## In6AlGaN8 (Cm)
GFN1-xTB (tight binding) results
bulk modulus B: 81 GPa

## AgTe2Se (I4/mmm)
PET-OMAD-S (machine-learned potential) results
bulk modulus B: 62 GPa

## cubic ordered Ba0.25Sr0.75 (Fm-3m)
PET-OMAD-S (machine-learned potential) results
bulk modulus B: 10 GPa

## K4IBr2Cl (I4/mmm)
PBEsol results
bulk modulus B: 18 GPa

## PdNiSi2 (P21/m)
MACE-MPA-0 (machine-learned potential) results
bulk modulus B: 158 GPa

## monoclinic Hg4S2TeSe (Pm)
Stillinger-Weber (force field) results
bulk modulus B: 56 GPa

## Zn3STe2 (I-4m2)
Stillinger-Weber (force field) results
bulk modulus B: 77 GPa

## L12 PtAu3 (Pm-3m)
PBE results
bulk modulus B: 164 GPa

## TaSiC2 (P3m1)
PET-OMat-S (machine-learned potential) results
bulk modulus B: 189 GPa

## monoclinic Cu5Au2 (C2/m)
EAM (force field) results
remark: doubtful: it relaxed to a cell whose proportions differ from the given one's by over 8%
bulk modulus B: 196 GPa

## monoclinic NiRuSi2 (P21)
PBEsol results
bulk modulus B: 232 GPa

## Ga2Al2AsSb3 (Cm)
PBEsol results
bulk modulus B: 57 GPa

## monoclinic Pt2HfSe6 (C2/m)
PBE+D3(BJ) results
bulk modulus B: 41 GPa

## rhombohedral BiSbSeTe2 (R3m)
PET-OMAD-S+D3(BJ) (machine-learned potential) results
bulk modulus B: 49 GPa

## Pd (palladium)
SevenNet-l3i5 (machine-learned potential) results
bulk modulus B: 166 GPa
experiment: bulk modulus 180.8 GPa (300 K)

## InGaSb2 (P3m1)
PBEsol results
bulk modulus B: 46 GPa

## monoclinic Ni8PtPdCo4 (P2/m)
EAM (force field) results
bulk modulus B: 177 GPa

## monoclinic Ru3OsP8 (C2/m)
PET-OMat-S (machine-learned potential) results
bulk modulus B: 193 GPa

## CoAg (P-6m2)
PBEsol results
bulk modulus B: 156 GPa

## monoclinic Ga5InTe6 (Cm)
SevenNet-0+D3(BJ) (machine-learned potential) results
bulk modulus B: 25 GPa

## cubic SnSe2 (tin(IV) selenide) (Fd-3m)
SevenNet-l3i5 (machine-learned potential) results
bulk modulus B: 28 GPa

## cubic ordered Cs0.75K0.25F (Pm-3m)
PBEsol results
bulk modulus B: 26 GPa

## orthorhombic AlGaSbAs (I212121)
PET-MAD-S 1.6 (machine-learned potential) results
bulk modulus B: 58 GPa

## RuCoSi2 (P4/mmm)
PBEsol results
bulk modulus B: 258 GPa

## rhombohedral Ca3Si5Ge (R3)
PET-OMat-S (machine-learned potential) results
bulk modulus B: 58 GPa

## tetragonal CuSnPF (P4/mmm)
PBEsol results
bulk modulus B: 78 GPa

## Nb2OC (Imm2)
SevenNet-0 (machine-learned potential) results
bulk modulus B: 254 GPa

## Ir2RhAl3 (P-3m1)
MACE-MPA-0 (machine-learned potential) results
bulk modulus B: 240 GPa

## cubic indium(III) nitride
AM05 results
bulk modulus B: 123 GPa
experiment: InN (wurtzite, P63mc): bulk modulus 144 GPa (X-ray diffraction)

## cubic NbPbO3 (Pm-3m)
PBEsol results
bulk modulus B: 196 GPa

## Sc2AlRu3 (P-3m1)
PET-MAD-S 1.6 (machine-learned potential) results
bulk modulus B: 154 GPa

## tetragonal ordered Sc0.8In0.2N (I4/mmm)
PET-OMat-S (machine-learned potential) results
bulk modulus B: 184 GPa